DFT results

[r2SCAN+D3(BJ)] 2H-copper(I) aluminate (P63/mmc), (10-10)-oriented surface, 4.9 Å thick: ionization potential = 4.78 eV
[r2SCAN+D4] CdZn2Se3 (Cc), (010)-oriented surface, 18.4 Å thick: ionization potential = 5.90 eV
[r2SCAN meta-GGA] VNbO4 (P-421m), (100)-oriented surface, 9.4 Å thick: ionization potential = 5.65 eV
[vdW-DF2] GaAlS3 (Pnma), (010)-oriented surface, 7.1 Å thick: ionization potential = 6.95 eV
[DFT (PBEsol)] Sc2Bi2Sb2Te9, neutral Sb-on-Sc antisite (site 1 of 2) in a sheet, 30-atom cell (remark: doubtful): ionization potential = 5.17 eV
[r2SCAN+D3(BJ)-ATM] BaSr2Sc2O6 (I4/mmm), (101) surface, 4.0 Å film: ionization potential = 4.72 eV
[DFT-LDA] K2AgAuS2 (C2/m), (010)-oriented surface, 12.6 Å thick: ionization potential = 4.88 eV
[r2SCAN meta-GGA] LiBaGaP2 (C2/m), (100)-oriented surface, 10.8 Å thick: ionization potential = 3.31 eV
[r2SCAN meta-GGA] Al2BP3 (Imm2), (100) surface, 5.4 Å film: ionization potential = 5.63 eV
[r2SCAN meta-GGA] zinc-blende beryllium monoxide, (110)-oriented surface, 8.1 Å thick: ionization potential = 7.53 eV
[rVV10] HfSnPtSe6 (R3), two-dimensional (2D) nanosheet, 1 ML: ionization potential = 5.86 eV
[SOGGA] BeAg2SnTe4 (I-42m), (100) surface, 15.1 Å film: ionization potential = 4.73 eV